First-principles data

When the (100) surface of BiNbTe4 (space group Pmn21) (5.7 Å film) is calculated with DFT (PBE), the electron affinity χ is 4.32 eV.
We ran DFT (PBE) on tetragonal Ba2ZrTiO6 (space group P4/mmm) (remark: doubtful: it includes the strain energy of another functional's geometry) and found that its ΔH_f is -3.15 eV atom⁻¹.
We ran DFT (PBEsol) on the (11-20) face of trigonal In2GaAs2Sb (space group P3m1) (6.5 Å thick film) and found that its ionisation energy is 4.84 eV.
When the Sb_Pt defect (next to 2 S and 4 Se) in monoclinic ordered PtS0.5Se1.5 (space group Pm) (25% Sb doping) is calculated with r²SCAN+D3(BJ), the cell parameter a is 5.490 Å, the unit cell dimension b is 3.703 Å, the c lattice constant is 6.396 Å, the mean distance between the dopant and its 6 nearest neighbours is 2.661 Å and the atomic volume change ΔΩ/Ω_0 is 6.029 %.
When the (0001) face of hexagonal Pt3In2 (space group P63/mmc) (20.6 Å thick film) is calculated with PW91, the vacuum work function is 4.81 eV.
We ran DFT (PBE) on tetragonal CaMgNi4O8 (space group I-4) (remark: doubtful: the gap is so narrow that the bands may be inverted) and found that its average electron effective mass is 1.85 m₀.
When a 2D form of 2H beta-gallium selenide (1 monolayer) is calculated with r²SCAN+D3(BJ) (remark: doubtful: it includes the strain energy of another functional's geometry), the ΔH_f is -0.64 eV atom⁻¹.
We ran r²SCAN+D3(BJ) on a 2D form of monoclinic WMo2S6 (space group Cm) (2 ML) (remark: doubtful) and found that its electron affinity χ is 4.36 eV.
When tetragonal HfTi2N3 (space group I4/mmm) is calculated with PET-OMat-S (machine-learned potential), the G_VRH is 147.5 GPa, the isotropic Young's modulus in the Voigt–Reuss–Hill (VRH) scheme is 371.4 GPa, the C11 is 464.6 GPa, the C12 is 198.4 GPa, the C13 is 125.4 GPa and the C33 is 488.9 GPa.
When orthorhombic PbGeSSe (space group Pmn21) is calculated with DFT (PBE) (remark: doubtful: it includes the strain energy of another functional's geometry), the ΔH_f is -0.36 eV atom⁻¹.
We ran PBE+D3(BJ) on a sheet of 1T-SnSe2 (space group P-3m1) (2 layers) and found that its ionisation energy is 5.93 eV.
We ran DFT (PBEsol) on the (11-20) face of wurtzite mercury selenide (6.5 Å thick film) and found that its specific surface energy is 0.18 J m⁻².